Within DFT-r2SCAN, ZnAu2Pt (P4mm, #99) is found to have a lattice constant a of 2.890 Å and a c lattice constant of 7.616 Å.
The Li_Mg defect in VMgI4 (R-3m, #166) (1 out of 4) was studied in EV93, where its net spin magnetic moment per cell equals 11.06 Bohr magnetons and its maximum spin magnetic moment on a single atom equals 2.569 Bohr magnetons.
the SrO3(100) surface (Aea2, #41) (14.7 Å thick film) was studied in r2SCAN+D3(BJ), where its electron affinity (EA) equals 1.46 eV.
Within DFT-r2SCAN, the neutral V_Rh defect in In3AuRh2Y3 (P31m, #157) (supercell size: 27 atoms) is found to have a density of states within about 0.4 eV of the Fermi energy of 0.614 states/eV per atom.